Calculated properties

an isolated pair of neutral Rh and Tl atoms, lowest electronic state found, classical scattering by the repulsive part of the potential, by centre-of-mass energy; scalar-relativistic CCSD(T) (remark: not checked against measurements); momentum-transfer cross section (at 100 eV) 5.65 Å²
single gas-phase pair of neutral Ta and W atoms, classical trajectories on the repulsive branch of the lowest potential curve found, at the stated c.m. energy; scalar-relativistic r2SCAN (remark: not checked against measurements); momentum-transfer cross section (at 100 eV) 4.90 Å²; momentum-transfer cross section (at 300 eV) 3.40 Å²; momentum-transfer cross section (at 1000 eV) 2.10 Å²; momentum-transfer cross section (at 3000 eV) 1.25 Å²
an isolated pair of neutral Co and Nb atoms, lowest electronic state found, classical scattering by the repulsive part of the potential, by centre-of-mass energy; scalar-relativistic LDA (remark: not checked against measurements); momentum-transfer cross section (at 100 eV) 3.51 Å²; momentum-transfer cross section (at 300 eV) 2.32 Å²; momentum-transfer cross section (at 1000 eV) 1.35 Å²; momentum-transfer cross section (at 3000 eV) 0.716 Å²
single gas-phase pair of neutral O and La atoms, classical trajectories on the repulsive branch of the lowest potential curve found, at the stated c.m. energy; scalar-relativistic Hartree-Fock (remark: not checked against measurements; the basis may hold a barely bound electron too tightly); momentum-transfer cross section (at 3000 eV) 0.432 Å²